DFT results

NiPdSi [P6̄2m]; DFT (PBEsol); elastic constant C44: 98.71 GPa; ν_VRH: 0.398; longitudinal wave speed cL in a polycrystal: 5.446 km/s; polycrystalline shear wave velocity: 2.244 km/s; θD^el: 326.4 K
RbCrSe₂ [R3m]; DFT (r2SCAN); elastic constant C44: 27.14 GPa; largest local magnetic moment (spin contribution): 3.137 μB; ν_VRH: 0.244; longitudinal wave speed cL in a polycrystal: 4.210 km/s; polycrystalline shear wave velocity: 2.449 km/s; θD^el: 277.1 K
HgZn₂S₂Se [P3m1]; PET-MAD-S 1.6+D3(BJ) (machine-learned potential); elastic constant C44: 18.86 GPa; ν_VRH: 0.346; longitudinal wave speed cL in a polycrystal: 4.001 km/s; polycrystalline shear wave velocity: 1.944 km/s; θD^el: 230.9 K
TiMo₂RuN₄ [P3̄m1]; PET-MAD-S 1.6 (machine-learned potential) (remark: doubtful: the cell is unstable against strain in DFT); elastic constant C44: 157.2 GPa; ν_VRH: 0.286; longitudinal wave speed cL in a polycrystal: 7.253 km/s; polycrystalline shear wave velocity: 3.972 km/s; θD^el: 615.8 K
YAuCuIn [F4̄3m]; DFT (PBEsol); elastic constant C44: 39.08 GPa; ν_VRH: 0.370; longitudinal wave speed cL in a polycrystal: 3.743 km/s; polycrystalline shear wave velocity: 1.699 km/s; θD^el: 213.5 K
KNaBeGeCl₆ [R3]; MACE-MPA-0 (machine-learned potential); elastic constant C44: 4.87 GPa; Γ-point frequency of the computational cell's topmost phonon branch: 697.0 cm^-1; E_mix (ref. K₂BeGeCl₆ and Na₂BeGeCl₆, both R3): 5.978 meV/atom; ν_VRH: 0.335; longitudinal wave speed cL in a polycrystal: 3.080 km/s; polycrystalline shear wave velocity: 1.534 km/s
ScAuGa [P6₃/mmc]; PET-OMat-S (machine-learned potential); elastic constant C44: 34.27 GPa; ν_VRH: 0.303; longitudinal wave speed cL in a polycrystal: 4.141 km/s; polycrystalline shear wave velocity: 2.201 km/s; θD^el: 276.8 K
AuCu₃Sn₂Bi₂ [P3m1]; PET-OMat-S (machine-learned potential); elastic constant C44: 26.19 GPa; ν_VRH: 0.369; longitudinal wave speed cL in a polycrystal: 3.067 km/s; polycrystalline shear wave velocity: 1.397 km/s; θD^el: 167.9 K
Hf₂Ni₂AlSb [I4̄2d]; DFT (r2SCAN); elastic constant C44: 82.97 GPa; ν_VRH: 0.240; longitudinal wave speed cL in a polycrystal: 5.148 km/s; polycrystalline shear wave velocity: 3.010 km/s; θD^el: 380.2 K
Ga₂AlB₂As₅ [R3m]; DFT (PBEsol); elastic constant C44: 45.85 GPa; ν_VRH: 0.241; theoretical Vickers hardness (Hv, empirical model): 8.161 GPa; longitudinal wave speed cL in a polycrystal: 5.660 km/s; polycrystalline shear wave velocity: 3.307 km/s; θD^el: 409.9 K
Y₂Au₂Bi [P4/mbm]; PET-OMat-S (machine-learned potential); elastic constant C44: 28.71 GPa; ν_VRH: 0.361; longitudinal wave speed cL in a polycrystal: 3.138 km/s; polycrystalline shear wave velocity: 1.463 km/s; θD^el: 168.2 K
MgPt5Zn4 [P4/mmm]; SevenNet-0 (machine-learned potential); elastic constant C44: 50.56 GPa; ν_VRH: 0.415; longitudinal wave speed cL in a polycrystal: 3.854 km/s; polycrystalline shear wave velocity: 1.472 km/s; θD^el: 201.7 K